Ba₂SrTi₃O₉ (barium strontium titanium oxide) [Cmmm], at 4 GPa / CHGNet 0.3.0 (machine-learned potential) / volume: 12.6 Å^3/atom